First-principles data

* magnesium oxide, Hg dopant on a Mg site (Hg_Mg), minimum-energy configuration at every charge state: DFT-HSE06 (remark: not checked against measurements) trace of the relaxation volume tensor for q = +2, EF at the VBM 11.3 Å^3, relaxation volume (charge state +2, electron reservoir at the CBM) 32.0 Å^3
* the reactant complex of the gas-phase protolysis GaF3 + HCOOH → Ga(HCOO)F2 + HF, singlet: ωB97X-D3(BJ) distance between the H and F atoms that become bonded in the reaction 1.50 Å, Mayer bond order of the H–F bond formed in the reaction 0.17
* Ti at the Σ19 (116)[11̄0] symmetric tilt grain boundary in bcc Mo, substitutional at a Mo site 3.8 Å from the GB plane, one solute per 0.61 nm²: DFT-r2SCAN (remark: this method missed its lab check) segregation energy ΔE_seg from a bulk Mo substitutional site (negative if bound) 0.07 eV
* pair of neutral Li and Cl atoms in vacuum, energies in the center-of-mass system, classical scattering by the repulsive branch of the lowest state identified: scalar-relativistic MP2 (remark: not checked against measurements) MTCS at 100 eV 1.49 Å², MTCS at 300 eV 0.692 Å², MTCS at 1000 eV 0.260 Å²
* GaEt3 adsorbed on amorphous SiO2 with 4.1 OH per nm², adsorbed without dissociation, 0.69/nm²: r2SCAN+rVV10 (remark: one small patch, and a learned potential made the glass; the surface is metastable, as it has a lower form) energy cost of deforming the surface to its adsorbed geometry 0.15 eV, deformation energy of the adsorbate 0.14 eV, interaction energy (E_int) of the distorted fragments, adsorbate and surface -1.23 eV, E_ads,nl (nonlocal dispersion part of the adsorption energy) -0.51 eV
* layered perovskite Sr₂TiO₄ (Ruddlesden-Popper type) with Pb occupying 4 of the Sr sites in every 4 formula units, lowest-energy arrangement identified, zero stress, space group P21/m: DFT-PBEsol (remark: not checked against measurements) frequency of the lowest optical mode at Γ in the 28-atom cell without LO-TO splitting 58 cm⁻¹, maximum optical phonon frequency at Γ (28-atom cell, LO–TO splitting neglected) 791 cm⁻¹
* a-SiCN:H with 39 at.% H (modeled as Si₃₆N₂₂C₂₈H₅₄), reaction Si-H + HBr → Si-Br + H2 of one molecule with one Si-H bond, cleavage of one typical 1.47 Å bond between the attacked Si (bonded to 1 H, 3 N) and H (bonded to 1 Si): PBE0-D3(BJ) on r2SCAN+rVV10 geometries (remark: barely checked against measurements; the glass is a bond-switching model; probably about 0.2 eV too low, to judge by coupled cluster on molecules) TS energy (relative to the isolated molecule and bare glass) 0.91 eV, activation energy relative to the molecule's lowest-energy state next to the bond 1.46 eV
* Mg-Hf co-doped wurtzite AlN with 8.33% Mg and 8.33% Hf on the cation sites, (0001) film, εxx = εyy = +3%, single SQS cell (Al₄₀Mg₄Hf₄N₄₈): HSE06 on r2SCAN+rVV10 geometries (remark: this method missed its lab check) calculated band gap (counting any defect levels) 3.8 eV